Computed values

crystal  space group  system  functional  remark  result  measured
copper(I) sulfate  Fddd  isolated sheet, 2 layers  PBE0+D3(BJ)-ATM  -  E_vac − E_CBM 2.38 eV  -
In3AsSb2  Cm  neutral As vacancy, under +2.25% of biaxial strain in the (001) plane, 30-atom cell  PBEsol  -  average outward displacement of the defect's nearest neighbors -0.192 Å; largest displacement of a host atom 0.494 Å  -
ordered Mg0.5Zn0.5F2  Cmmm  neutral vacant magnesium site (VMg), under -2% of biaxial strain in the (001) plane ({001} on the underlying tetragonal axes), 24-atom cell  PBE  -  largest on-site spin moment 0.199 μ_B  -
AlBN2  Pmc21  (010) surface, 15.1 Å film  vdW-DF  -  E_vac − E_CBM 3.06 eV  -
wurtzite AlN  P63mc  C substituting for N, 2.78% C  PBE+D3  -  net spin magnetisation per cell 1 μ_B; largest on-site spin moment 0.524 μ_B  -
Hf2TiNbN4  Pmmm  -  PBEsol  -  lattice parameter a 3.104 Å; unit cell dimension b 4.402 Å; c-axis length 6.245 Å  -
K2TaSbO6  P4/mmm  oxygen-site nitrogen (NO) (next to 1 Sb and 1 Ta), 16.7% N  optB88-vdW  -  net spin magnetisation per cell 1 μ_B; largest on-site spin moment 0.475 μ_B  -
iron palladium  R-3m  (11-20) slab, 4.0 Å film  PBEsol  -  γ_surf 2.06 J/m²  -
monoclinic Cr3Se4  C2/m  (110) slab, 3.5 Å film  PET-OMat-S (machine-learned potential)  -  γ_surf 0.39 J/m²  -
Mg7La  P4/mmm  neutral magnesium self-interstitial (Mg_i), under +2% of biaxial strain in the (001) plane, 64-atom cell, La-rich  PBEsol  doubtful  defect formation energy 2.17 eV  -
Fe7Ni  Cmmm  neutral Fe-on-Ni antisite, 32-atom cell  r2SCAN  -  DOS near EF (about ±0.4 eV) 0.531 states/eV per atom; spin polarization ratio near the Fermi energy -40.98 %; net spin magnetisation per cell 78.25 μ_B; largest on-site spin moment 2.828 μ_B  -
scandium tantalate  P-1  (010) slab, 5.1 Å film  r2SCAN  -  calculated Eg 3.10 eV  -
ordered InTe0.5Se0.5  R3m  neutral selenium on the tellurium site (SeTe), 28-atom cell, from the pure elements  PBE+D3  doubtful: it includes the strain energy of another functional's geometry  defect formation energy -0.49 eV  -
ordered Mg0.5Cd0.5S0.5Se0.5  P3m1  (11-20) slab, 4.2 Å film  MACE-MPA-0 (machine-learned potential)  -  γ_surf 0.30 J/m²  -
ZrNbC2  R-3m  (10-10) slab, 3.7 Å film  PBEsol  -  DOS near EF (about ±0.2 eV) 0.320 states/eV per atom  -
Hf4ZrC2N3  Imm2  (010) slab, 6.9 Å film  PBE  -  E_vac − EF 2.62 eV  -
nickeline (NiAs)  P63/mmc  (11-20) surface, 3.6 Å film  PBEsol  -  mean nearest-neighbor separation 2.301 Å; slab thickness between the outermost nuclei 2.309 Å; smallest interatomic separation 2.301 Å  -
3R-molybdenum diselenide  R3m  isolated sheet, 2 layers  LDA  doubtful  ionization energy 5.14 eV  -
aluminum hydride  Pnnm  (010) slab, 7.3 Å film  PBE  doubtful: the cells may differ in a second way, such as a distortion that only some of them made, so their differences needn't come from the stated change  E_vac − E_CBM 4.38 eV  -
ordered Ge0.5Si0.5O2  Cmmm  (100) slab, 6.1 Å film  PBEsol  -  ionization energy 8.20 eV  -
ZrPtSi2  Pmn2_1  platinum-site zinc (ZnPt), 1 in 8  r2SCAN  -  DOS near EF (about ±0.4 eV) 0.322 states/eV per atom  -
Cd2Zn2Se3Te  Cm  (010) surface, 6.3 Å film  PBE+D3  -  E_vac − E_CBM 3.73 eV  -
Li4BaN2  I41/amd  -  PBEsol  doubtful: it includes the strain energy of another functional's geometry  heat of formation -0.45 eV atom⁻¹  -
ordered Ta0.5Nb0.5C  P4/mmm  (110) slab, 6.7 Å film  RPBE  -  DOS near EF (about ±0.2 eV) 0.359 states/eV per atom  -
MnFe2  P-3m1  (0001) surface, 11.9 Å film  PBEsol  doubtful  γ_surf 3.02 J/m²  -
GeSb2Se2Te2  R3m  neutral lithium interstitial (Li_i), 28-atom cell  rev-vdW-DF2  -  largest displacement of a host atom 0.299 Å  -
SnSi2  Imma  -  PBE  -  volume per atom 24.8 Å³ per atom  -
WNb3S7Se  P3m1  -  PBE+D3(BJ)  -  lattice parameter a 3.276 Å; c-axis length 24.13 Å  -
Pd  Fm-3m  (001) surface, 5.9 Å film  rVV10  -  E_vac − EF 5.38 eV  Pd (Fm-3m): work function 5.12 eV (given as chemical potential of solid metal)
CrTaO4  Pmn21  (100) surface, 4.5 Å film  WC  -  largest on-site spin moment 3.045 μ_B  -
rutile VO2  P42/mnm  (001) surface, 5.6 Å film  PBE  -  E_vac − EF 4.80 eV  VO2 (P21/c): work function 4.81 eV
ordered GaP0.5As0.5  P3m1  (11-20) slab, 7.8 Å film  PBEsol  -  mean nearest-neighbor separation 2.348 Å; slab thickness between the outermost nuclei 6.501 Å; smallest interatomic separation 2.299 Å  -